At the r²SCAN level, rhombohedral gallium aluminum fluoride (GaAlF$_6$) (space group R$\bar{3}$, rhombohedral) shows a bulk over shear modulus of 0.75, a longitudinal sound speed of 5.59 km/s, a transverse sound speed of 3.87 km/s, a mean sound speed of 4.21 km/s, a Debye temperature of 562 K and a minimum lattice thermal conductivity of 1.5 W/(m K).
At the r²SCAN level, orthorhombic scandium nickel germanide (Sc$_3$Ni$_4$Ge$_4$) (space group Immm, orthorhombic) (remark: metallic, and in good metals electrons carry most of the heat) shows a bulk over shear modulus of 1.63, a longitudinal sound speed of 6.17 km/s, a transverse sound speed of 3.58 km/s, a mean sound speed of 3.97 km/s, a Debye temperature of 481 K and a minimum lattice thermal conductivity of 1.2 W/(m K).